| Formula | Symmetry | Case | Theory | Remark | Result |
|---|---|---|---|---|---|
| Zr$_{6}$CuSn | Pm$\bar{3}$, #200 | -1% strain applied along the [111] axis | SevenNet-l3i5 (machine-learned potential) | - | strain energy per atom 0.297 meV atom⁻¹; applied uniaxial stress (σ > 0 for tension) -0.442 GPa |
| Fr$_{2}$ZnCdAs$_{2}$ | P$\bar{6}$m2, #187 | (0001) biaxial strain, ε = +1.5% | HSEsol+SOC | - | strain energy per atom 4.752 meV atom⁻¹; mean in-plane stress (negative in compression) 1.488 GPa |
| 3R-AgAlO$_{2}$ | - | -2.4% strain applied along the [1$\bar{1}$00] axis | LDA | - | strain energy per atom 5.877 meV atom⁻¹; applied uniaxial stress (σ > 0 for tension) -7.469 GPa |
| Nb$_{7}$Ru | Im$\bar{3}$m, #229 | +4.5% strain applied along the [001] axis | GFN1-xTB (tight binding) | - | strain energy per atom 12.33 meV atom⁻¹; applied uniaxial stress (σ > 0 for tension) 4.592 GPa |
| stannite Cu2CdSnSe4 | I-42m | -2% uniaxial strain along [100] | PBEsol | - | strain energy per atom 1.045 meV atom⁻¹; applied uniaxial stress (σ > 0 for tension) -0.665 GPa |
| wurtzite BP | - | shear strain of +2.25% between the [1$\bar{1}$00] and [11$\bar{2}$0] directions | PET-OMat-S (machine-learned potential) | - | strain energy per atom 2.923 meV atom⁻¹; shearing stress 3.566 GPa |
| Pt$_{3}$AuPd$_{2}$Cu$_{6}$ | I4mm, #107 | (100) biaxial strain, ε = +3% | PBEsol | - | strain energy per atom 13.54 meV atom⁻¹; mean in-plane stress (negative in compression) 4.943 GPa |
| Ti5C2N3 | Immm | -1.5% biaxial strain in the (001) plane | SevenNet-0 (machine-learned potential) | - | strain energy per atom 7.432 meV atom⁻¹; mean in-plane stress (negative in compression) -8.193 GPa |
| RaPtCl$_{6}$ | R$\bar{3}$m, #166 | (0001) biaxial strain, ε = -0.75% | PET-MAD-S 1.6 (machine-learned potential) | - | strain energy per atom 0.300 meV atom⁻¹; mean in-plane stress (negative in compression) -0.237 GPa |
| YAlO$_{3}$ | Pnma, #62 | (100) biaxial strain, ε = +3% | PET-OMat-S (machine-learned potential) | - | strain energy per atom 20.40 meV atom⁻¹; mean in-plane stress (negative in compression) 10.07 GPa |
| In$_{3}$Al$_{2}$As$_{2}$Sb$_{3}$ | R3m, #160 | (0001) biaxial strain, ε = -2% | r²SCAN | - | strain energy per atom 8.531 meV atom⁻¹; mean in-plane stress (negative in compression) -2.300 GPa |
| Au2InGa2 | P63/mmc | +2% uniaxial strain along [0001] | CHGNet 0.3.0 (machine-learned potential) | - | strain energy per atom 0.378 meV atom⁻¹; applied uniaxial stress (σ > 0 for tension) 0.211 GPa |
| Y3CuSe6 | P-1 | +3% uniaxial strain along [001] | HSE06 | - | strain energy per atom 4.299 meV atom⁻¹; applied uniaxial stress (σ > 0 for tension) 1.771 GPa |
| chalcopyrite CdSnAs$_{2}$ | I$\bar{4}$2d, #122 | (001) biaxial strain, ε = -1.5% | PET-OMat-S (machine-learned potential) | - | strain energy per atom 2.043 meV atom⁻¹; mean in-plane stress (negative in compression) -0.774 GPa |
| RbUO$_{3}$Cl | P2$_{1}$/m, #11 | +2% strain applied along the [100] axis | PBEsol | - | strain energy per atom 1.075 meV atom⁻¹; applied uniaxial stress (σ > 0 for tension) 0.821 GPa |
| CoPt3 | Pm-3m | +2% biaxial strain in the (110) plane | MEAM (force field) | - | strain energy per atom 12.19 meV atom⁻¹; mean in-plane stress (negative in compression) 6.740 GPa |
| 2H-Ge | - | under biaxial strain of +4.5% in the (11$\bar{2}$0) plane, other dimensions fixed | Tersoff (force field) | - | strain energy per atom 49.04 meV atom⁻¹; mean in-plane stress (negative in compression) 6.959 GPa |
| HfSnO4 | Pmn21 | +3% uniaxial strain along [001] | PBEsol | - | strain energy per atom 4.212 meV atom⁻¹; applied uniaxial stress (σ > 0 for tension) 3.809 GPa |
| TiNb$_{2}$Si$_{2}$ | P4/mbm, #127 | (001) biaxial strain, ε = -0.75% | PET-OMat-S (machine-learned potential) | - | strain energy per atom 1.819 meV atom⁻¹; mean in-plane stress (negative in compression) -2.487 GPa |
| CoPtAl$_{2}$ | P2$_{1}$, #4 | -0.75% strain applied along the [100] axis | HSE06 | doubtful | strain energy per atom 0.596 meV atom⁻¹; applied uniaxial stress (σ > 0 for tension) -1.849 GPa |
| D019 WCo$_{3}$ | - | (0001) biaxial strain, ε = -2.4% | PET-OMat-S (machine-learned potential) | - | strain energy per atom 24.34 meV atom⁻¹; mean in-plane stress (negative in compression) -14.85 GPa |
| cubic CdTe | - | shear strain of +4.5% between the [001] and [110] directions | Stillinger-Weber (force field) | - | strain energy per atom 3.854 meV atom⁻¹; shearing stress 0.796 GPa |
| rock-salt SnTe | - | -1.6% strain applied along the [001] axis | PBEsol | - | strain energy per atom 3.537 meV atom⁻¹; applied uniaxial stress (σ > 0 for tension) -2.345 GPa |
| TlCu2InCl6 | R-3 | -2.25% uniaxial strain along [11-20] | r²SCAN | - | strain energy per atom 0.556 meV atom⁻¹; applied uniaxial stress (σ > 0 for tension) -0.264 GPa |
| AlB2-type TiB$_{2}$ | - | +1.2% strain applied along the [11$\bar{2}$0] axis | PET-OMat-S (machine-learned potential) | - | strain energy per atom 2.192 meV atom⁻¹; applied uniaxial stress (σ > 0 for tension) 6.906 GPa |
| 2H delafossite CuAlO$_{2}$ | - | shear strain of +6.75% between the [1$\bar{1}$00] and [0001] directions | PET-MAD-S 1.6 (machine-learned potential) | - | strain energy per atom 6.916 meV atom⁻¹; shearing stress 3.261 GPa |
| HfZrO4 | P-4m2 | +2.4% biaxial strain in the (001) plane, other dimensions held | r²SCAN | - | strain energy per atom 22.72 meV atom⁻¹; mean in-plane stress (negative in compression) 13.63 GPa |
| Sn$_{2}$ZnCdTe$_{4}$ | P3m1, #156 | (0001) biaxial strain, ε = -1% | r2SCAN+rVV10 | - | strain energy per atom 1.523 meV atom⁻¹; mean in-plane stress (negative in compression) -0.638 GPa |
| W2Pt2AlCu | P21/m | -2% biaxial strain in the (001) plane | PET-OMAD-S (machine-learned potential) | - | strain energy per atom 12.20 meV atom⁻¹; mean in-plane stress (negative in compression) -7.216 GPa |
| Fe2Co3Ga | P-3m1 | +3% biaxial strain in the (0001) plane, other dimensions held | MACE-MPA-0 (machine-learned potential) | - | strain energy per atom 31.14 meV atom⁻¹; mean in-plane stress (negative in compression) 13.09 GPa |
| C$_{18}$H$_{14}$N$_{2}$S$_{4}$ | P2$_{1}$/c, #14 | (100) biaxial strain, ε = +1% | r2SCAN+D4 | - | strain energy per atom 0.145 meV atom⁻¹; mean in-plane stress (negative in compression) 0.198 GPa |
| La$_{5}$Ag$_{4}$Sn | P4/mmm, #123 | shear strain of +3.38% between the [110] and [001] directions | PET-OMat-S (machine-learned potential) | - | strain energy per atom 2.018 meV atom⁻¹; shearing stress 0.665 GPa |